First-principles data

Within HISS, an N vacancy decorated with 2 H atoms in the interfacial region of SiO2 on the polar faces of GaN (distance from interface 1 1.3 Å, within GaN, (0001) Ga-face in contact with SiO2) (remark: one site in one model; one charge is only metastable; the defect moves or rebonds away from this site; includes a wider rearrangement of the stack; its depth differs with its charge; the same calculation in HSE06 missed its lab check) is found to have a thermodynamic charge transition level ε(+1/0) referenced to the GaN valence band maximum of 4.51 eV.